[LAK on r2SCAN geometries] amorphous In-Ga oxide (In:Ga = 1:1), O atom (bonded to 1 In and 2 Ga; 3.11 Å from the defect) at an O vacancy (charge 0; the missing O was bonded to 1 In and 3 Ga; nearest metals In at 1.5 Å, Ga at 1.6 Å, Ga at 2.7 Å, Ga at 2.7 Å and Ga at 3.1 Å) (remark: such values missed their lab check; a learned potential made the glass; includes a lasting rearrangement of the glass): C_Q(¹⁷O) = 3.92 MHz